Computed values

BaZn2O3 (Immm) / GAM / bulk modulus: 101 GPa
tetragonal Na2CuCaYS4 (No. 111) / PET-OMAD-S (machine-learned potential) / bulk modulus: 51 GPa
Na2LaSbTe2S2 (P2/m) / r2SCAN meta-GGA / bulk modulus: 33 GPa
monoclinic ordered Mg0.25Cd0.5Zn0.25S0.75Te0.25 (No. 6) / r2SCAN meta-GGA / bulk modulus: 57 GPa
Ir2Ni8Zn (C2/m) / SevenNet-0 (machine-learned potential) / bulk modulus: 230 GPa
Hf8B3C5 (I4/mmm) / MACE-MPA-0 (machine-learned potential) / bulk modulus: 226 GPa
Ba2TaS2Se2 (I4/mmm) / PET-MAD-S 1.6 (machine-learned potential) / bulk modulus: 58 GPa
monoclinic Ba4SnPbBi5 (No. 6) / r2SCAN meta-GGA / bulk modulus: 32 GPa
hexagonal Mn7P4 (No. 187) / PET-OMat-S (machine-learned potential) / bulk modulus: 156 GPa
rhombohedral Ba2AuO2Br (No. 166) / DFT (PBEsol) / bulk modulus: 45 GPa
tetragonal RhPd2Cu5 (No. 139) / DFT (PBEsol) / bulk modulus: 190 GPa
SrLaSi4 (I-4m2) / DFT (PBEsol) / bulk modulus: 70 GPa
cubic HfNbMn2 (No. 225) / SevenNet-0 (machine-learned potential) / bulk modulus: 190 GPa
monoclinic SrSb2O6 (No. 12) / PET-OMAD-S+D3(BJ) (machine-learned potential) / bulk modulus: 88 GPa
cubic ScMn3S4 (No. 221) / DFT (PBEsol) (remark: not the ground state) / bulk modulus: 71 GPa
tetragonal Cs2MgCl4 (No. 139) / MACE-MPA-0+D3(BJ) (machine-learned potential) / bulk modulus: 22 GPa
In6NP3As2 (Cm) / PET-MAD-S 1.6 (machine-learned potential) / bulk modulus: 68 GPa
tetragonal Ca5AuZn4 (No. 123) / PBEsol+SOC / bulk modulus: 40 GPa
rhombohedral BaIrNiZn (No. 160) / MACE-MPA-0 (machine-learned potential) / bulk modulus: 70 GPa
orthorhombic WMn2Si (No. 65) / PET-OMat-S (machine-learned potential) / bulk modulus: 273 GPa
monoclinic Zn6S2SeTe3 (No. 8) / PET-OMat-S (machine-learned potential) / bulk modulus: 50 GPa
monoclinic Mg2AlGaS5 (No. 12) / MACE-MPA-0+D3(BJ) (machine-learned potential) / bulk modulus: 51 GPa
cubic Ba2TiSnO6 (No. 225) / optB88-vdW / bulk modulus: 147 GPa
triclinic BeCd4SeS4 (No. 1) / DFT (PBEsol) / bulk modulus: 65 GPa
triclinic Bi3Sb3S4Te5 (No. 1) / PET-OMAD-S+D3(BJ) (machine-learned potential) / bulk modulus: 45 GPa
HfSe4 (P4/mcc) / PET-OMAD-S (machine-learned potential) / bulk modulus: 42 GPa
tetragonal Cu4MnSe4 (No. 121) / DFT (PBEsol) / bulk modulus: 75 GPa
Sc3MgO (Pm-3m) / HSE06 hybrid DFT / bulk modulus: 91 GPa
rhombohedral Rb3K2CuAsP (No. 160) / DFT (PBEsol) / bulk modulus: 19 GPa
tetragonal ordered ZrSi0.5Ge0.5O4 (No. 119) / rigid-ion Morse (force field) / bulk modulus: 244 GPa
hexagonal La3IrIn3Sn2 (No. 189) / PET-OMat-S (machine-learned potential) / bulk modulus: 59 GPa
Pb4Sn4Se3Te5 (Cm) / PET-OMat-S (machine-learned potential) / bulk modulus: 30 GPa